Calculated properties

Task: estimate the r2SCAN meta-GGA result for SrGaSbO in P63mc.
Answer: elastic modulus c11 114 GPa, elastic modulus c12 41.5 GPa, elastic modulus c13 23.8 GPa, elastic modulus c33 78.8 GPa and elastic modulus c44 25.7 GPa

Task: estimate the r2SCAN meta-GGA result for Y2MgZrO6 in P21/c.
Answer: elastic modulus c46 6.7 GPa

Q: What does r2SCAN meta-GGA give for IrCo3Zr2 in R-3m?
A: The elastic modulus c11 is 314 GPa, the elastic modulus c12 is 154 GPa, the elastic modulus c13 is 126 GPa, the elastic modulus c33 is 195 GPa, the elastic modulus c44 is 82.6 GPa and the elastic modulus c14 is 17.3 GPa.

Q: What does r2SCAN meta-GGA give for Tb4PdGa12 in Im-3m?
A: The elastic modulus c11 is 164 GPa, the elastic modulus c12 is 48.7 GPa and the elastic modulus c44 is 61.5 GPa.